Formula, Symmetry, System, Functional, Remark, Result
VMnFeGa, F-43m, "(110) surface, 4.0 Å film", DFT (PBEsol), doubtful, DOS within ~0.2 eV of EF 0.814 states/eV per atom; spin polarization ratio near the Fermi energy -47.40 %; maximum local spin moment 2.360 Bohr magnetons
PdCu₅Zn₆(010), Cmmm, 17.2 Å film, r2SCAN+D3(BJ), -, DOS within ~0.2 eV of EF 0.298 states/eV per atom
RuSbAs, P21/c, -, hybrid DFT (HSE06), -, average electron effective mass 0.61 m_e
Ge2Sb4S3Te5, Cm, "neutral Te vacancy (site 4 of 5), 42-atom cell", revTPSS, -, computed electronic gap between occupied and empty levels 0.000 eV
TiCuAl, P-6m2, -, HSEsol, -, computed band gap Eg 0.0 eV
D022 tantalum trialuminide, I4/mmm, "Li-for-Al substitution (Li_Al) (site 1 of 2), 1 in 27", hybrid DFT (HSE06), -, energy of substitution 0.9 eV
MAX-phase niobium gallium carbide(11-20), -, 7.8 Å film, optPBE-vdW, doubtful: it includes the strain energy of another functional's geometry, surface energy per unit area 2.5 J m⁻²
Nb₃WMn₈, P3m1, "Cu-for-Mn substitution (Cu_Mn) (site 2 of 4), 1 in 24", DFT (LDA), doubtful: it includes the strain energy of another functional's geometry, energy of substitution 0.6 eV
TlPbBr3, Cmcm, -, r2SCAN+rVV10, -, average electron effective mass 0.47 m_e
Pt2Ge, P31m, "Ir substituting for Ge (site 1 of 2), 1 in 9", hybrid DFT (HSE06), -, DOS within ~0.4 eV of EF 0.358 states/eV per atom
L12 Ni₃Ge(111), Pm-3m, 4.1 Å film, SevenNet-l3i5 (machine-learned potential), -, surface energy per unit area 1.5 J m⁻²
Sc₂CoP, Amm2, -, DFT (r2SCAN), -, DOS within ~0.4 eV of EF 0.648 states/eV per atom; G_VRH 63.81 GPa; Hill-averaged Young's modulus 161.8 GPa; isotropic Poisson ratio (VRH) 0.268; aggregate compressional wave velocity VP 6.653 km/s; transverse acoustic velocity vT in polycrystalline form 3.748 km/s